Computed values

When an In atom (with a share of the trapped electrons; neighbours O at 2.16, 2.16, 2.29 and 2.34 Å; nearest metal In at 3.08 Å; 2.77 Å from the defect) at interstitial H (charge -1; as a hydroxyl; nearest metals Zn at 2.3 Å, In at 2.5 Å, In at 2.7 Å, In at 2.8 Å and In at 2.9 Å) in amorphous ternary oxide containing indium and zinc in a mole ratio of 2 to 1 is calculated with LAK on r2SCAN geometries (remark: such values missed their lab check, which had only other elements; a learned potential made the glass; it may ionize in a larger cell; metals trap two of the electrons, and in HSE06 such forms are almost never as stable as charge +1; the sign means little, as η is near 1), the nuclear quadrupole interaction constant C_Q(¹¹⁵In) is 223 MHz and the asymmetry parameter η of the electric field gradient tensor is 0.90.

When an In atom (bonded to 6 O; 3.33 Å from the defect) at interstitial H (charge -1; as H on metal; nearest metals In at 1.8 Å, In at 1.9 Å, In at 2.9 Å, In at 3.2 Å and In at 3.3 Å) in amorphous ternary oxide containing indium and gallium in a mole ratio of 3 to 1 is calculated with LAK on r2SCAN geometries (remark: such values missed their lab check, which had only other elements; a learned potential made the glass; usually not the lowest form at this charge), the nuclear quadrupole interaction constant C_Q(¹¹⁵In) is 121 MHz.

We ran HSE06 on r2SCAN geometries on an In atom (bonded to 5 O; 3.85 Å from the defect) at interstitial H (charge -1; as a hydroxyl; nearest metals Ga at 2.5 Å, Ga at 2.6 Å, In at 2.7 Å, In at 3.2 Å and Ga at 3.2 Å) in amorphous ternary oxide containing indium and gallium in a mole ratio of 1 to 2 (remark: such values missed their lab check, which had only other elements; a learned potential made the glass; metals trap two of the electrons, and in HSE06 such forms are almost never as stable as charge +1; the sign means little, as η is near 1) and found that its nuclear quadrupole interaction constant C_Q(¹¹⁵In) is -109 MHz.

When an In atom (bonded to 6 O at 2.10 to 2.30 Å) in amorphous ternary oxide containing indium and gallium in a mole ratio of 2 to 1 (defect-free, melt-quenched sample 6) is calculated with HSE06 on r2SCAN geometries (remark: such values missed their lab check, which had only other elements; a learned potential made the glass), the nuclear quadrupole interaction constant C_Q(¹¹⁵In) is 187 MHz.

We ran HSE06 on r2SCAN geometries on an In atom (bonded to 6 O; 2.12 Å from the defect) at an O vacancy (charge +2; the missing O was bonded to 2 In, 1 Ga and 1 Zn; nearest metals Ga at 2.0 Å, In at 2.1 Å, Zn at 2.2 Å, In at 2.2 Å and In at 3.4 Å) in amorphous oxide with a metal composition of In:Ga:Zn = 3:2:1 (remark: such values missed their lab check, which had only other elements; a learned potential made the glass) and found that its nuclear quadrupole interaction constant C_Q(¹¹⁵In) is -195 MHz.

We ran HSE06 on r2SCAN geometries on an In atom (bonded to 6 O at 2.08 to 2.39 Å) in amorphous ternary oxide containing indium and gallium in a mole ratio of 1 to 1 (defect-free, melt-quenched sample 8) (remark: such values missed their lab check, which had only other elements; a learned potential made the glass) and found that its nuclear quadrupole interaction constant C_Q(¹¹⁵In) is 272 MHz.

When an In atom (neighbours O at 2.19, 2.23, 2.23, 2.29 and 2.42 Å; H at 1.78 Å; nearest metal Zn at 2.94 Å; 1.78 Å from the defect) at an O vacancy holding one H (charge -1; as H on metal; the missing O was bonded to 4 In; nearest metals In at 1.7 Å, In at 1.9 Å, In at 2.6 Å, In at 2.6 Å and In at 4.0 Å) in amorphous oxide with a metal composition of In:Ga:Zn = 10:1:1 is calculated with HSE06 on r2SCAN geometries (remark: such values missed their lab check, which had only other elements; a learned potential made the glass; it may ionize in a larger cell; metals trap two of the electrons, and in HSE06 such forms are almost never as stable as charge +1), the nuclear quadrupole interaction constant C_Q(¹¹⁵In) is -307 MHz and the asymmetry parameter η of the electric field gradient tensor is 0.25.

When an In atom (bonded to 4 O; to 5 O without the defect; 2.32 Å from the defect) at an O vacancy with one H 2.7 Å away (charge -1; as H on metal; the missing O was bonded to 1 In, 1 Ga and 1 Zn; the metals nearest to the vacant site are Ga at 1.6 Å, Zn at 1.7 Å, In at 2.3 Å, Zn at 3.2 Å and Zn at 3.7 Å) in amorphous oxide with a metal composition of In:Ga:Zn = 5:1:6 is calculated with r2SCAN (remark: such values missed their lab check, which had only other elements; a learned potential made the glass; it may ionize in a larger cell; metals trap two of the electrons, and in HSE06 such forms are almost never as stable as charge +1), the nuclear quadrupole interaction constant C_Q(¹¹⁵In) is -301 MHz and the asymmetry parameter η of the electric field gradient tensor is 0.20.

When an In atom (bonded to 5 O; 2.68 Å from the defect) at interstitial H (charge +1; as a hydroxyl; nearest metals In at 2.6 Å, In at 2.7 Å, In at 2.7 Å, In at 2.8 Å and In at 2.8 Å) in amorphous ternary oxide containing indium and zinc in a mole ratio of 5 to 1 is calculated with r2SCAN (remark: such values missed their lab check, which had only other elements; a learned potential made the glass), the nuclear quadrupole interaction constant C_Q(¹¹⁵In) is 166 MHz and the asymmetry parameter η of the electric field gradient tensor is 0.41.

When an In atom (bonded to 6 O; 3.60 Å from the defect) at an O vacancy (charge +2; the missing O was bonded to 2 In, 1 Ga and 1 Zn; nearest metals In at 2.1 Å, Ga at 2.2 Å, In at 2.3 Å, Zn at 2.6 Å and In at 3.2 Å) in amorphous In-Ga-Zn oxide (In:Ga:Zn = 2:3:1) is calculated with LAK on r2SCAN geometries (remark: such values missed their lab check, which had only other elements; a learned potential made the glass), the nuclear quadrupole interaction constant C_Q(¹¹⁵In) is -120 MHz.

When an In atom (bonded to 5 O; 3.43 Å from the defect) at an O vacancy holding one H (charge -1; as H on metal; the missing O was bonded to 2 In and 1 Ga; nearest metals In at 2.0 Å, Ga at 2.2 Å, In at 2.3 Å, In at 3.4 Å and Ga at 3.6 Å) in amorphous oxide with a metal composition of In:Ga:Zn = 3:1:1 is calculated with r2SCAN (remark: such values missed their lab check, which had only other elements; a learned potential made the glass; metals trap two of the electrons, and in HSE06 such forms are almost never as stable as charge +1), the nuclear quadrupole interaction constant C_Q(¹¹⁵In) is 225 MHz and the asymmetry parameter η of the electric field gradient tensor is 0.80.

We ran r2SCAN on an In atom (bonded to 5 O; 2.68 Å from the defect) at two interstitial H from a split H2 (charge 0; as one H on metal and a hydroxyl; the metals nearest to either H are Zn at 1.7 Å, In at 2.1 Å, Zn at 2.5 Å, Zn at 2.5 Å and In at 2.7 Å) in amorphous phase of InGaZnO4 (270 K/ps quench) (remark: such values missed their lab check, which had only other elements; a learned potential made the glass; the sign means little, as η is near 1) and found that its nuclear quadrupole interaction constant C_Q(¹¹⁵In) is -358 MHz and its asymmetry parameter η of the electric field gradient tensor is 0.96.

We ran HSE06 on r2SCAN geometries on an In atom (bonded to 5 O; 3.80 Å from the defect) at an O vacancy (charge +2; the missing O was bonded to 1 In and 3 Zn; nearest metals In at 1.9 Å, Zn at 2.2 Å, Zn at 2.6 Å, Zn at 3.0 Å and Zn at 3.3 Å) in amorphous ternary oxide containing indium and zinc in a mole ratio of 1 to 1 (remark: such values missed their lab check, which had only other elements; a learned potential made the glass; includes a lasting rearrangement of the glass; the sign means little, as η is near 1) and found that its nuclear quadrupole interaction constant C_Q(¹¹⁵In) is -249 MHz.

When an In atom (neighbours O at 2.14, 2.14, 2.15, 2.19 and 2.22 Å; H at 2.06 Å; nearest metal In at 3.19 Å; 2.06 Å from the defect) at an O vacancy holding one H (charge +1; as H on metal; the missing O was bonded to 3 In; nearest metals In at 2.1 Å, In at 2.2 Å, In at 2.2 Å, In at 3.0 Å and In at 3.5 Å) in amorphous In-Ga-Zn oxide (In:Ga:Zn = 4:1:1) is calculated with LAK on r2SCAN geometries (remark: such values missed their lab check, which had only other elements; a learned potential made the glass), the nuclear quadrupole interaction constant C_Q(¹¹⁵In) is 99 MHz and the asymmetry parameter η of the electric field gradient tensor is 0.67.

We ran HSE06 on r2SCAN geometries on an In atom (bonded to 6 O at 2.09 to 2.24 Å) in amorphous In-Ga-Zn oxide (In:Ga:Zn = 2:1:3) (defect-free, quenched sample 4) (remark: such values missed their lab check, which had only other elements; a learned potential made the glass) and found that its nuclear quadrupole interaction constant C_Q(¹¹⁵In) is -161 MHz.